compound; symmetry; case; theory; remark; result
wurtzite ZnO; P63mc; Ce on Zn's site, charge +2, no free-carrier scattering, 1e20 defects/cm³; r²SCAN + T-matrix and Boltzmann transport; "this method missed its lab check on dopants that give free carriers; the defect's scattering is probably a little low"; "average defect scattering rate of 1.5 THz phonons from the force-constant difference alone 39 ns⁻¹; average defect scattering rate of 2 THz phonons from the force-constant difference alone 110 ns⁻¹; average defect scattering rate of 3 THz phonons from the force-constant difference alone 76 ns⁻¹; average defect scattering rate of 4 THz phonons from the force-constant difference alone 54 ns⁻¹"
a-In–Ga–Zn–O with cation ratio In:Ga:Zn = 3:1:1; -; "Zn atom (neighbours O at 1.96, 2.00, 2.18 and 2.29 Å; H at 1.57 Å; nearest metal Ga at 2.94 Å; 1.57 Å from the defect) at interstitial H (charge -1; as H on metal; nearest metals Zn at 1.6 Å, In at 2.0 Å, In at 2.7 Å, Ga at 3.1 Å and In at 3.4 Å)"; DFT (r2SCAN); "not checked against measurements; a learned potential made the glass; usually not the lowest form at this charge; without the cell's charged background, about 0.2 eV higher per unit of positive charge; with the core hole its sign may differ"; "initial-state Zn 1s core-level binding energy shift relative to the Zn average in the defect-free film 0.39 eV; initial-state zinc 1s core-electron binding energy minus that of the same atom without the defect 0.10 eV"
bixbyite yttria; -; silicon–hafnium defect pair (SiY–HfY), C1-symmetric defect with net charge -1; DFT (r2SCAN); -; "average distance between the defect Si atom and 2 neighboring O atoms 1.714 Å; net integrated spin magnetization 1 μB"
HfZrO4; P21; Ta on Hf's site, an ordered alloy; DD-RSH-CAM; "a further charge may be stable; the carriers may be the host's own; a charge may not be stable; this method missed its lab check"; lowest thermodynamically stable charge state -5 e
Ru_Ni defect at the Σ9 (221)[11̄0] symmetric tilt GB in CsCl-type NiAl; -; boundary loaded with 1.35 solute atoms per nm²; RPBE; "not checked against measurements; a lower structure may exist; the solute's site lies off the boundary plane"; segregation energy relative to the equivalent site in bulk NiAl (negative if bound), most stable site 0.07 eV
regular Ga atom (as a self-trapping site) near the interface of amorphous Al2O3 on amorphous InGa3Zn2O8; -; 1.1 Å from interface 1 in a-InGa₃Zn₂O₈, coordinated by 4 O; hybrid DFT (HSE06); one site in one model; total spin magnetic moment (q = 0) 0.00 μB
reaction Sc(cyclo[CCHCHCHCH])CpCl* → ScCpCl* + cyclo[CCHCHCHCH]* on Al/Sc-terminated Al3Sc(111); -; -; harmonic transition-state theory on RPBE//rev-vdW-DF2; an adsorbate's ring lies on the surface, and has nearly left its metal; "base-10 logarithm of the forward reaction rate constant in s⁻¹ at 200 °C 7.4; base-10 logarithm of the forward reaction rate constant in s⁻¹ at 300 °C 8.3; base-10 logarithm of the forward reaction rate constant in s⁻¹ at 400 °C 9.0"
a shorted capacitor of wurtzite Al0.67Sc0.33N (0001) between Mo(110) electrodes; -; 8 cation planes thick, ordered alloy with zigzag chains of the rarer cation, bcc Mo strained to fit the film, abrupt single-domain model, polarized from bottom to top, with one N vacancy in the layer of cation plane 6 from the bottom, one per 83 Å², neutral cell; PBEsol on r²SCAN+rVV10 geometries; not checked against measurements; vacancy formation energy E_f (N₂ reference at 0 K, no correction) 4.17 eV
overall reaction MoCl₄(g) + 10/3 SiH₃N(CH₃)₂(g) -> MoSi₂(s) + 4/3 SiCl₃N(CH₃)₂(g) + 2 CH₃NCH₂(g) + 6 H₂(g); -; -; CCSD(T) with measured sublimation enthalpies and rev-vdW-DF2's formation energy of the solid; -; Δ_rH(298 K) -3.54 eV
diamond cubic silicon; #227; zinc–tin defect pair (ZnSi–SnSi), total magnetic moment 0 μB for q = 0 and 1 μB for q = -1; r²SCAN + one-dimensional multiphonon theory with HSE06 coupling; "other routes probably dominate; such values missed their lab check badly, and real capture can be far faster"; direct multiphonon electron capture cross-section at 300 K, charge state 0 3e-21 cm²
zinc-blende ZnS(110), with one H2S for each top Zn, a third of them split into SH and H; -; "band of the scissor of SH2 bonded to Zn (the lower in wavenumber of 2 such; one mode per cell) at the reacting site after the step S-H* + SiMe3(NMe2) → S-SiMe3* + HNMe2, 1.2 nm² cell"; DFT-PBEsol; "not checked against measurements; the product may have lower forms; rough, from few k-points"; sum of the two in-plane components of the infrared intensity per cell 4100 km/mol
GaN(0001) with three F for every four top Ga atoms; -; reaction Ga(OCH3)2* + F* + Si(CH3)3(OCH3)(g) → Ga(OCH3)3* + SiF(CH3)3(g) at a top Ga atom (originally bonded to 3 N and 3 F), simulation cell with a 1.40 nm² cross-section parallel to the surface; rev-vdW-DF2//r²SCAN+rVV10; "not checked against measurements; a state may be metastable; the polar slab has an unscreened field"; reaction energy ΔE for taking up the ligand -0.61 eV
amorphous In-Zn oxide (In:Zn = 1:1); -; "Zn atom (bonded to 4 O; 3.74 Å from the defect) at an O vacancy holding two H (charge 0; as two H on metals; the missing O was bonded to 3 In and 1 Zn; nearest metals Zn at 1.9 Å, In at 2.1 Å, In at 2.2 Å, In at 2.8 Å and In at 3.0 Å)"; DFT (r2SCAN); "such values missed their lab check; a learned potential made the glass"; "⁶⁷Zn NMR quadrupolar coupling parameter C_Q 27.8 MHz; quadrupole asymmetry parameter η 0.62"
zinc-blende gallium phosphide; -; vacancy–nitrogen defect pair (VP–NP), charge 0, spin 1/2, about C1 symmetry, nucleus: Ga with 3 P at 2.38 to 2.48 Å, 3.94 Å from the atom with the most spin; PBEsol on HSE06 geometries; "this charge is never the stable one; the isotropic part lacks core polarization"; "⁶⁹Ga isotropic hyperfine coupling 442 MHz; anisotropic part (A∥ − a_iso)/2 of the ⁶⁹Ga hyperfine interaction 11.2 MHz"
4H-SiC(0001), with one OH on each top Si atom; -; ordered monolayer of the aminosilane C15H33NSi (O-H* + R-SiMe2(NMe2) → O-SiMe2R* + HNMe2, R = undec-10-enyl), 2.44 molecules per nm², 1 per cell; BEEF-vdW on rev-vdW-DF2 geometries; "not checked against measurements; on the hexagonally stacked one of this polytype's two terraces"; SAM formation energy per molecule vs the unfunctionalized surface and gas-phase precursor (negative if exothermic) -0.41 eV
amorphous oxide of Ga and Zn in the atomic ratio 2:1; -; "O atom (bonded to 2 Ga and 1 Zn; 3.20 Å from the defect) (the higher in shift of 2 such) at an O vacancy (charge +2; the missing O was bonded to 3 Ga; nearest metals Ga at 1.9 Å, Ga at 1.9 Å, Ga at 2.1 Å, Ga at 3.2 Å and Zn at 3.5 Å)"; DFT (r2SCAN); "not checked against measurements; a learned potential made the glass; includes a lasting rearrangement of the glass; without the cell's charged background, about 0.2 eV higher per unit of positive charge; with the core hole its sign may differ"; "initial-state O 1s core-level binding energy shift relative to the O average in the defect-free film 0.51 eV; initial-state oxygen 1s core-electron binding energy minus that of the same atom without the defect 0.40 eV"
amorphous oxide of Ga and Zn in the atomic ratio 5:1; -; Ga atom (bonded to 5 O at 1.86 to 2.00 Å), melt-quench model no. 3, without defects; DFT (r2SCAN); "such values missed their lab check; a learned potential made the glass"; "⁷¹Ga quadrupolar coupling constant C_Q 21.3 MHz; quadrupole asymmetry parameter η 0.81"
Ru(0001), with a quarter layer of O in hcp hollows (2×2); -; gain peak (mostly the rock of CH3 bonded to N) in the infrared difference spectrum (after less before, reacting groups only, field normal to the surface, 20 cm-1 line width) of the step SiMe3(NMe2) → SiMe3* + NMe2*, 1.0 nm² cell; r²SCAN+rVV10; "such values missed their lab check in r2SCAN+rVV10; the product may have lower forms"; harmonic wavenumber 1209 1/cm
amorphous In-Ga-Zn oxide (In:Ga:Zn = 1:3:2); -; "Ga atom (bonded to 4 O; 3.37 Å from the defect) at an O vacancy with one H 3.9 Å away (charge -1; as H on metal; the missing O was bonded to 1 Ga and 3 Zn; the metals nearest to the vacant site are Ga at 1.6 Å, Zn at 1.6 Å, Ga at 2.0 Å, Ga at 3.2 Å and Ga at 3.3 Å)"; DFT (r2SCAN); "such values missed their lab check; a learned potential made the glass; it may ionize in a larger cell; metals trap two of the electrons, and in HSE06 such forms are almost never as stable as charge +1"; "⁷¹Ga quadrupolar coupling constant C_Q -11.7 MHz; quadrupole asymmetry parameter η 0.58"
rhombohedral LAO; #167; silver in an interstitial position (Agᵢ), in the lowest-energy configuration along its migration path; DFT-PBEsol; "rough, as the host's stress is far from linear; depends on the cell's size; not checked against measurements"; "defect relaxation volume in charge state +2 at E_F = E_VBM 23.6 Å3; relaxation volume (charge state +2, electron reservoir at the CBM) 21.2 Å3"
amorphous oxide of In and Zn in the atomic ratio 2:1; -; O atom (bonded to 2 In and 2 Zn at 1.97 to 2.17 Å), melt-quench model no. 5, without defects; DFT (r2SCAN); "such values missed their lab check; a learned potential made the glass"; "electric quadrupole coupling constant C_Q of the O-17 nucleus -0.99 MHz; quadrupole asymmetry parameter η 0.86"
θ-aluminum oxide; -; hydrogen–hafnium defect pair (Hᵢ–Hf_Al), charge +1, spin 1/2, on the Al site with 6 O at a mean 1.93 Å, about Cs symmetry, nucleus: O with 2 Al at 1.77 to 1.82 Å and 1 Hf at 2.02 Å, 2.4 Å from the atom with the most spin, mean of 2 alike; hybrid DFT (HSE06); this charge is never the stable one; "¹⁷O isotropic hyperfine coupling constant -42.5 MHz; A_dip(¹⁷O) (A∥ = A_iso + 2A_dip) -9.80 MHz; ¹⁷O quadrupolar coupling constant C_Q -1.82 MHz; η 0.47; Voronoi spin population of the atom 0.066 electrons; s-orbital spin population in the atom's PAW sphere 0.005 electrons"
In₂O₃(111) (bixbyite, clean surface); -; "F atom (in F3Si; bonded to Si; one of 3 alike) of reacted SiF4 (split into F3Si (on O) and F (on In)), surface concentration Γ = 0.56 nm⁻²"; r²SCAN+rVV10; other products may be lower; "fluorine–silicon bond length 1.57 Å; vertical offset Δz from the highest non-H atom of the pre-adsorption surface 2.2 Å"
diffusion of B along a Σ9 (221)[11̄0] symmetrical tilt grain boundary in body-centred cubic W; -; -; DFT (r2SCAN); this method missed its lab check; "substitutional boron energy relative to the most stable boron state there 0.00 eV; relative energy of interstitial B, referenced to the most stable B state there 0.06 eV"
Hf on Si's site near the interface of Hf0.5Zr0.5O2/SiO2 on Si(001); -; 0.8 Å into the amorphous SiO2 from interface 2, the first interface of SiO2 with Hf0.5Zr0.5O2, at a site bonded to 4 O, Fermi level at the VBM of Si, against hcp Hf and Si; DFT (r2SCAN); "one site in one model; not converged with the cell's size; not checked against measurements"; formation energy, charge state 0 -2.44 eV
V_O + S near the HfO₂/Si(001) interface; -; 0.3 Å deep in a-HfO₂ from interface 1 (top (001) surface of Si); hybrid DFT (HSE06); "one site in one model; the defect moves or rebonds away from this site; a nearby site is lower; includes a wider rearrangement of the stack; not checked against measurements"; "passivation reaction energy (negative if exothermic) exchanging atoms with orthorhombic S8 (Fermi level at mid-gap of Si) -1.79 eV; ΔE_pass for H₂S → H₂ passivation (exothermic < 0), E_F at midgap of Si -1.37 eV"
HBr* scission (→ Br* + H*) on HfSi(210), Si-terminated, with lattice parameters b < c < a; -; -; RPBE//rev-vdW-DF2; not checked against measurements; reaction energy for separately adsorbed reactants and products -1.39 eV
Mg-substituted Pbca ZrO₂ (antipolar orthorhombic), Mg/(all cations) = 6.25%, compensating O vacancy site fraction = 3.12%; -; in-plane lattice fixed to the polar phase's (001) plane at 0% biaxial strain, most stable orientation of this phase, one Zr₃₀Mg₂O₆₂ special quasirandom structure; r²SCAN+rVV10; -; "effective number of nearest neighbors of Mg 5.6; mean bond distance of Mg to its bonded neighbours 2.127 Å; effective number of nearest neighbors of Zr 6.7; mean bond distance of Zr to its bonded neighbours 2.147 Å; effective number of nearest neighbors of O 3.4; mean bond distance of O to its bonded neighbours 2.146 Å"
amorphous In-Ga-Zn oxide (In:Ga:Zn = 2:1:2); -; "O atom (bonded to 3 In and 1 Zn; 3.79 Å from the defect) at an O vacancy holding one H (charge +1; as H on metal; the missing O was bonded to 2 Ga and 1 Zn; nearest metals Ga at 1.7 Å, Zn at 2.1 Å, Ga at 2.8 Å, Zn at 2.9 Å and In at 3.4 Å)"; LAK on r²SCAN geometries; "such values missed their lab check; a learned potential made the glass; includes a lasting rearrangement of the glass"; electric quadrupole coupling constant C_Q of the O-17 nucleus -2.05 MHz
hydroxylated monoclinic HfO2(-111), with 2.3 terminal OH and 2.3 bridging OH per nm²; -; Si atom (bonded to 2 H and N, and to 2 O of the surface) of intact adsorbed SiH3(NEt2), coverage 0.76 per nm²; r²SCAN on r²SCAN+rVV10 geometries; -; "Bader charge on Si in the ground state 2.93 e; Bader charge of Si with the core hole (hole charge included) 2.40 e; Bader electrons gained by the adsorbate upon core-hole creation (overestimates the charge transfer) 0.64"
near-interface indium vacancy in the Al₂O₃/As-terminated In₀.₅Ga₀.₅As(001) stack; -; 8.4 Å into the In0.5Ga0.5As from interface 2, the lower As-terminated (001) face of In0.5Ga0.5As against Al2O3, at a site bonded to 4 As, Fermi level at the VBM of In0.5Ga0.5As, against tetragonal In; HISS; "one site in one model; a hybrid's energy for a metal is a doubtful reference; not checked against measurements"; "formation energy, charge state -2 4.98 eV; formation energy, charge state -3 5.78 eV"
the reaction Al(N(CH3)2)2(CH3O)* → Al(N(CH3)2)2* + CH3O* on Al-terminated D023-ZrAl3(110); -; -; optB88-vdW//rev-vdW-DF2; this method puts whole depositions too far uphill; reaction energy for separately adsorbed reactants and products 0.18 eV